Crystal & Case & Method & Shortest Sc–C bond length (central atom to ligand) [angstrom] & Maximum Sc–C distance (central atom to ligand) [angstrom] & Smallest allyl-Sc-allyl angle [degrees] & Largest allyl-Sc-allyl angle [degrees] \\
\hline
gaseous Sc(allyl)3 & name: tris(allyl)scandium & ωB97X-D3(BJ) & 2.337 & 2.442 & 109 & 129 \\